First-principles data

- Sc3InB2N6 (C2): DFT (LDA) average electron effective mass 0.43 m_e
- Li8HfO6 (R-3, rhombohedral), +2% biaxial strain in (0001), no Poisson relaxation: DFT-PBE average electron effective mass 0.63 m_e
- LaAlGa2O6 (R3, rhombohedral): DFT-PBEsol average electron effective mass 0.32 m_e
- Suzuki phase Li6MgF8, -2% equibiaxial strain in (110): DFT-PBEsol average electron effective mass 0.74 m_e
- silicon diselenide (P6_222, hexagonal): DFT (r2SCAN) average electron effective mass 0.20 m_e
- InGaSSe (R3m, rhombohedral), -1.5% uniaxial strain parallel to [11-20]: r2SCAN+rVV10 average electron effective mass 0.16 m_e
- KLaHf2O6 (Amm2): DFT (r2SCAN) average electron effective mass 0.55 m_e
- Ga5AlN6 (Cm, monoclinic), -1.5% equibiaxial strain in (001): DFT-PBE average electron effective mass 0.19 m_e